Calculated properties

## La3CuO6 (lanthanum copper oxide) (P2/m), (110) facet, 9.5 Å thick layer
HSE06 hybrid DFT results
CBM depth below vacuum: 3.8 eV

## intermetallic Ir3Rh (I4/mmm)
r2SCAN meta-GGA results
density of states N(E) averaged over approximately EF ± 0.2 eV: 0.973 states/eV per atom

## intermetallic Co2Pd4NiPt (Pm)
EAM (force field) results
atomic volume: 13 Å3/atom

## CsNaPtAs2 (cesium sodium platinum arsenide) (C2/c), neutral vacancy on the arsenic sublattice (V_As), 30-atom supercell
r2SCAN meta-GGA results
net μ_spin per cell: 1 μ_B
largest local magnetic moment (spin contribution): 0.148 μ_B

## GeSbTe3 (R3m)
r2SCAN meta-GGA results
density of states N(E) averaged over approximately EF ± 0.2 eV: 0.483 states/eV per atom

## In5NP2As2 (Cm), (010) facet, 6.1 Å thick layer
HISS results
computed energy gap: 1.8 eV

## In3Ga3S2Se4 (P3m1), As substituting for Se (site 1 of 4), 1 in 12
r2SCAN+D3(BJ) results
computed widest band gap in the vicinity of the Fermi level: 0.672 eV
computed gap between the highest occupied and lowest unoccupied levels: 0.000 eV

## Ca3Pd4Bi2 (C2/m), (110) surface, 8.4 Å film
r2SCAN+SOC results
surface energy σ: 0.8 J m⁻²

## Ba2Mg2Sb2O (P63/mmc), neutral Ba vacancy (6-fold site), 42-atom cell, from the pure elements
DFT (PBEsol) results
formation energy E_f: 4.9 eV

## ordered Ta0.8Nb0.2 (I4/m), neutral vacancy on the niobium sublattice (V_Nb), 25-atom supercell
r2SCAN meta-GGA results
density of states N(E) averaged over approximately EF ± 0.4 eV: 1.214 states/eV per atom

## intermetallic Ag3InSn2 (Cmcm), (010) facet, 12.8 Å thick layer
HSE06 hybrid DFT results
computed energy gap: 0.0 eV

## LiVO2 (lithium vanadium oxide) (I41/amd), neutral vacancy on the oxygen sublattice (v_O), 32-atom supercell
r2SCAN meta-GGA results
avg. 1NN radial relaxation around the defect (+ outward, − inward): 0.016 angstrom
max. displacement of host atoms: 0.155 angstrom

## nickel (Ni) (Fm-3m)
HISS results
density of states N(E) averaged over approximately EF ± 0.4 eV: 0.645 states/eV per atom
spin polarisation of the electronic states near the Fermi level: -78.51 %
largest local magnetic moment (spin contribution): 0.965 μ_B
measured: ordered moment 0.6 μB (fcc, for Ni, 0 K, neutron diffraction)

## Ca3AuSn3Ge2 (calcium gold tin germanide) (P-62m)
PET-OMAD-S (machine-learned potential) results
ΔHf: -0.6 eV atom⁻¹

## intermetallic RuCuAl2 (Fm-3m), (110) facet, 4.2 Å thick layer
r2SCAN meta-GGA results
workfunction: 4.5 eV

## SrTiSn3 (P63/mmc), (11-20) surface, 13.8 Å film
HISS results
remark: doubtful: it includes the strain energy of another functional's geometry
surface energy σ: 1.1 J m⁻²

## AuAsTe (Cm), (010) surface, 4.0 Å film
mBEEF results
density of states N(E) averaged over approximately EF ± 0.2 eV: 0.488 states/eV per atom

## Ti2Te3 (R-3), I substituting for Te, 1 in 18
DFT-LDA results
density of states N(E) averaged over approximately EF ± 0.4 eV: 0.861 states/eV per atom

## InNbO4 (P2/c), Se substituting for O (next to 1 Nb), 1 in 16
rev-vdW-DF2 results
computed widest band gap in the vicinity of the Fermi level: 2.311 eV
computed gap between the highest occupied and lowest unoccupied levels: 2.311 eV

## Ag4Sr4Te3SBr4 (I4mm)
BEEF-vdW results
direction-averaged hole mass mh (harmonic mean): 0.636 m0

## intermetallic Y8FeGa2 (C2/m), (110) facet, 14.3 Å thick layer
r2SCAN meta-GGA results
density of states N(E) averaged over approximately EF ± 0.2 eV: 1.010 states/eV per atom

## intermetallic Ir2In3, thin film exposing the (0001) face, ca. 11 Å thick, outermost indium exchanged for zinc
DFT (PBEsol) results
mean NN distance: 2.605 angstrom
vertical distance between the top and bottom atoms: 8.866 angstrom
first-neighbor distance from a substitutional site to the film's host atoms: 2.515 angstrom

## WMoGeSi3 (P4/mmm), neutral Ge-on-Mo antisite, 48-atom cell, from the pure elements
MS-PBEl results
remark: doubtful: it includes the strain energy of another functional's geometry
formation energy E_f: 5.3 eV

## intermetallic Sr5CaZn6 (Cmmm), (100) facet, 8.0 Å thick layer
HSE06 hybrid DFT results
remark: doubtful: it includes the strain energy of another functional's geometry
surface energy σ: 0.6 J m⁻²